When P on N's site next to interstitial F in wurtzite GaN [P63mc] (charge 0, spin 1/2, about Cs symmetry, nucleus: Ga with 3 N at 1.92 to 1.95 Å, 1 F at 2.11 Å and 1 P at 2.35 Å, 2.35 Å from the atom with the most spin) is calculated with DD-PBE0 on HSE06 geometries (remark: this charge is never the stable one), the ⁶⁹Ga nuclear quadrupole coupling eQV_zz/h is 37.7 MHz and the integrated spin magnetization in the atom's Voronoi volume is 0.048 electrons.